First-principles data

With OFR2, we obtain for Ni substituting for Pt in CaLaPt4 (space group F-43m) (1 in 16) an average DOS within approximately ±0.4 eV of the Fermi level of 0.600 states/eV per atom.
With PBEsol+D3(BJ)-ATM, we obtain for chalcopyrite BeSiP2 an elastic stiffness coefficient c44 of 88.08 GPa, an isotropic Poisson ratio (VRH) of 0.216, an aggregate compressional wave velocity VP of 8.824 km/s, a polycrystalline transverse sound velocity of 5.309 km/s and a Debye temperature derived from elastic moduli of 692.3 K.
Calculations on a (1 0 0)-oriented surface of Al2CaTe4 (space group I422, No. 97) (8.0-Å-thick slab) with hybrid DFT (HSE06) yield a VBM depth below vacuum of 6.2 eV.
Calculations on a sheet of SnPtS2Se2 (space group Cm) (1 layer) with r2SCAN+D3(BJ) yield a computed band gap Eg of 1.1 eV.